Task: estimate the PBEsol result for C40 VSi2 (-1.2% axial strain in the [11-20] direction).
Answer: density of electronic states g(E) within roughly 0.2 eV on either side of the Fermi level 0.592 states/eV per atom, strain energy 2.224 meV per atom and uniaxial stress (tension positive) -4.743 GPa

Task: estimate the HSE06 result for Ca1 Ni4 O8 [R-3m, no. 166] (+1% (0001) biaxial strain).
Answer: computed bandgap energy 1.5 eV

Task: estimate the HISS result for HfNbGaC [P-3m1].
Answer: average volume per atom 15 Å3/atom

Q: What does r2SCAN give for CsKCa2Sb2 [P4mm]?
A: The calculated density is 3.282 g/cm3, the mean nearest-neighbour (NN) spacing is 3.375 Å, the length of lattice vector a is 5.410 Å, the cell parameter along the c axis is 8.569 Å and the mean distance d_avg of the 4 nearest atoms from the Sb site is 3.172 Å.

Q: What does PET-OMat-S (machine-learned potential) give for Cs1 Li1 Se2 Zn1 [I-4m2, no. 119]?
A: The isotropic shear modulus μ (Hill approximation) is 14.62 GPa, the Young's modulus (Voigt–Reuss–Hill average) is 36.26 GPa, the C11 is 56.11 GPa, the C12 is 8.25 GPa, the C13 is 13.65 GPa and the C33 is 31.11 GPa.

Q: What does LAK give for Cd2Mg2S3Se [Amm2] (remark: doubtful: it includes the strain energy of another functional's geometry)?
A: The heat of formation is -1.3 eV per atom.

Q: What does r2SCAN give for TiRu2Pt2Al3 [P4mm]?
A: The length of lattice vector a is 3.095 Å, the cell parameter along the c axis is 11.77 Å, the calculated density is 10.62 g/cm3 and the mean nearest-neighbour (NN) spacing is 2.592 Å.

Task: estimate the GW (G0W0 from HSE06) result for Al1 As3 Ga3 Sb1 [Pmm2, no. 25].
Answer: computed bandgap energy 1.4 eV

Task: estimate the r2SCAN+D3(BJ)-ATM result for CaBiO3 [R3].
Answer: lowest zone-center optical phonon frequency (negative if imaginary) 98.37 1/cm, mean high-frequency relative permittivity 4.715, isotropically averaged refractive index n(λ → ∞) 2.171 and birefringence (ne − no) 0.009

Q: What does PBEsol+SOC give for Ag1 Lu2 Mg1 [Fm-3m, no. 225]?
A: The average volume per atom is 23 Å3/atom.

Q: What does optB88-vdW give for BaMgAl3 [I-4m2] (+2% uniaxial strain along [100], other dimensions held)?
A: The density of electronic states g(E) within roughly 0.2 eV on either side of the Fermi level is 0.372 states/eV per atom, the strain energy is 2.503 meV per atom and the uniaxial stress (tension positive) is 1.514 GPa.

Q: What does PBEsol give for Ir3 Li3 Si2 Sn1 Ti3 [Imm2, no. 44] (+0.75% (100) biaxial strain)?
A: The lowest zone-center optical phonon frequency (negative if imaginary) is 97.56 1/cm.

Task: estimate the PBEsol result for In3 Sb2 [P-3m1, no. 164].
Answer: density of electronic states g(E) within roughly 0.2 eV on either side of the Fermi level 0.343 states/eV per atom

Task: estimate the r2SCAN result for BeAg2TiSe4 [I-4].
Answer: computed Eg (direct) 1.593 eV

Task: estimate the PBEsol result for ordered Ga0.8Al0.2N [R3m, no. 160].
Answer: electron effective mass 0.19 mₑ

Task: estimate the PBEsol result for IrCu [P4mm].
Answer: heat of formation 0.1 eV per atom